- amorphous SiO2 surface with 1.4 free OH/nm², etch step (*O)3Si(OH) + HF(g) + HF(g) → (*O)2SiF(OH) + *OH + HF(g) (HF breaking the Si-O back bond, with a second HF as the proton's relay), Si center with Si-O distances of 1.62, 1.63, 1.65 and 1.66 Å before reaction, 1.66 Å bond cleaved, 1.45 nm² simulation cell: RPBE//r2SCAN+rVV10 (remark: not checked against measurements; a lower adsorbed state, with the proton already passed, may exist; one patch of a glass that a learned potential made; one site of one small amorphous model; the surface is metastable, as it has a lower form) E(slab with both reactants co-adsorbed) − E(slab) − ΣE(isolated molecules) -0.54 eV